First-principles data

We ran r²SCAN on Cs2Pd(IO3)6 (R-3, No. 148) and found that its theoretical density is 5.12 g/cc, its ΔE vs. competing phases is -13 meV/atom and its E_coh is 2.95 eV/atom.

We ran r²SCAN+rVV10 on Er5Pt2Bi (I4/mcm, No. 140) and found that its theoretical density is 12.05 g/cc, its ΔE vs. competing phases is 8 meV/atom and its electronic DOS g(E_F) is 0.69 per eV per atom.